We ran r²SCAN on a GeSi₂(101) slab (space group I4₁/amd, no. 141) (15.2 Å thick hydrogen-passivated film) and found that its electron affinity (EA) is 3.6 eV.

When a two-dimensional crystal of PtTeSe₄ (space group P1̄, no. 2) (number of layers: 1) is calculated with optB88-vdW, the electron affinity (EA) is 4.7 eV.

We ran HSE06 on a Cd₂HgTe₃(010) slab (space group Cc, no. 9) (thickness t = 20.7 Å) and found that its electron affinity (EA) is 4.3 eV.

We ran PBEsol on the (100) surface of LiAg3Cl4 (space group I-42m) (8.7 Å film) and found that its electron affinity (EA) is 5.1 eV.

When a two-dimensional crystal of ordered In₀.₅Ga₀.₅S₀.₅Se₀.₅ (space group Cm, no. 8) (3-layer slab) is calculated with HSE06@PBE (remark: doubtful), the electron affinity (EA) is 3.7 eV.

When a (100)-oriented film of SrAl₂Te₄ (thickness ≈ 12 Å, indices referred to the ordered cell, S substituted for the outermost Te) is calculated with TASK, the electron affinity (EA) is 2.1 eV.

When a FrScSe₂(112̄0) slab (space group P6₃/mmc, no. 194) (thickness t = 6.0 Å) is calculated with N12-SX, the electron affinity (EA) is 1.9 eV.

We ran r²SCAN on an ordered InAs₀.₂Sb₀.₈(100) slab (space group I4̄, no. 82) (thickness t = 15.2 Å) and found that its electron affinity (EA) is 3.6 eV.

When the (112̄0) surface plane of CaGeO₃ (calcium metagermanate) (space group R3̄, no. 148) (thickness t = 5.2 Å) is calculated with LDA, the electron affinity (EA) is 3.1 eV.

When an InBiTe₂(112̄0) slab (space group R3̄m, no. 166) (thickness t = 4.5 Å) is calculated with LDA, the electron affinity (EA) is 4.1 eV.

We ran PBEsol on an ordered K₀.₅Na₀.₅C(010) slab (space group Pnma, no. 62) (thickness t = 13.6 Å) and found that its electron affinity (EA) is 1.0 eV.

When a two-dimensional crystal of ordered In₂S₁.₅Se₁.₅ (space group Pm, no. 6) (number of layers: 1) is calculated with sX-LDA (remark: doubtful), the electron affinity (EA) is 4.6 eV.

When an Y₂VAsO₈(100) slab (space group I4̄m2, no. 119) (thickness t = 10.6 Å) is calculated with rSCAN, the electron affinity (EA) is 4.2 eV.

When an ordered Si₀.₅Ge₀.₅(010) slab (space group Cm, no. 8) (3.9 Å thick hydrogen-passivated film) is calculated with PBEsol, the electron affinity (EA) is 3.0 eV.

We ran r²SCAN on a CsC₂N₅(001) slab (space group C2/c, no. 15) (thickness t = 6.0 Å) and found that its electron affinity (EA) is 1.9 eV.

We ran LDA on an ordered In₀.₈Ga₀.₂P₀.₈Sb₀.₂(010) slab (space group Imm2, no. 44) (thickness t = 8.4 Å) and found that its electron affinity (EA) is 4.3 eV.

When a Ti₆CSb₂(111) slab (space group Fm3̄m, no. 225) (thickness t = 4.8 Å) is calculated with HSE06 (remark: doubtful), the electron affinity (EA) is 3.9 eV.

When a (001)-oriented film of Lu₂ZrO₅ (thickness ≈ 11 Å, indices referred to the ordered cell, Y substituted for the outermost Lu) is calculated with vdW-DF2, the electron affinity (EA) is 1.4 eV.

We ran HISS on a (110)-oriented film of Ba₂AuP (thickness ≈ 8 Å, indices referred to the ordered cell, As substituted for the outermost P) and found that its electron affinity (EA) is 2.5 eV.

We ran LDA on a CaCoF₄(001) slab (space group I4₁/a, no. 88) (thickness t = 10.9 Å) and found that its electron affinity (EA) is 5.0 eV.

We ran HSE06 on the (101) surface plane of Sr₃Al₂O₆ (tristrontium aluminate) (space group I4/mmm, no. 139) (thickness t = 11.0 Å) and found that its electron affinity (EA) is 1.7 eV.

When the (110) surface of SrCaO2 (space group P4/mmm) (17.4 Å film) is calculated with LDA, the electron affinity (EA) is 0.4 eV.

We ran PBEsol+D3(BJ) on an ordered Mg₀.₅Zn₀.₅O(100) slab (space group P4̄m2, no. 115) (thickness t = 11.3 Å) and found that its electron affinity (EA) is 3.7 eV.

When the (010) surface of Ti2N2S (space group Cmc21) (5.9 Å film) is calculated with HSE06, the electron affinity (EA) is 3.3 eV.